First-principles data

r2SCAN meta-GGA run on Cu₂WTi₃ (space group P4/mmm, tetragonal), copper-site palladium (Pd_Cu), doped with 6.25% palladium finished: cell length a = 3.146 Å, lattice parameter c = 9.076 Å, average nearest-neighbor distance at the 14-coordinate dopant site = 2.894 Å, atomic volume change ΔΩ/Ω_0 = 0.482 %
DFT (PBEsol) run on InGa2N2As (space group P3m1), (11-20) surface, 7.1 Å film finished: CBM depth below vacuum = 4.49 eV
DFT (PBEsol) run on CrLiRb₂I₆, (101̄0)-oriented film, thickness t ≈ 14 Å (ordered-cell indices), Cl substitution at the outermost I sites finished: largest local spin magnetic moment μ_spin = 2.847 μB
DFT (PBEsol) run on PtFeMnTi(110) (space group F4̄3m, cubic), 8.5 Å thick (remark: doubtful) finished: surface formation energy = 2.29 J/m^2
optB88-vdW run on Mo₈Ta (space group I4/mmm, tetragonal) finished: mean density of states in a window of roughly ±0.4 eV centred on E_F = 0.617 states/eV per atom
r2SCAN meta-GGA run on A15 RhNb₃, niobium-site scandium (Sc_Nb), sublattice concentration 1/24 finished: mean density of states in a window of roughly ±0.4 eV centred on E_F = 0.768 states/eV per atom
DFT (PBEsol) run on Ni₃Si (space group Pm3̄m, cubic), nickel-site platinum (Pt_Ni), sublattice concentration 1/24 finished: mean density of states in a window of roughly ±0.4 eV centred on E_F = 0.618 states/eV per atom
r2SCAN+rVV10 run on TaRuCoZn (space group F-43m), (110) surface, 4.2 Å film finished: surface formation energy = 2.79 J/m^2